Formula & Symmetry & Theory & Result \\
\hline
HfV2O6 & C2/m, No. 12 & r2SCAN+rVV10 & highest spin magnetic moment among all atomic sites 0.796 Bohr magnetons \\
LaY3Hf4O14 & R-3m, No. 166 & DFT (r2SCAN) & electron effective mass m* 0.67 m_e \\
H2MgHgO2F2 & Pm, No. 6 & SevenNet-0+D3(BJ) (machine-learned potential) & volume 10.7 Å³/atom \\
Sn2SSe3 & R-3m, No. 166 & rev-vdW-DF2 & heat of formation -0.37 eV atom⁻¹ \\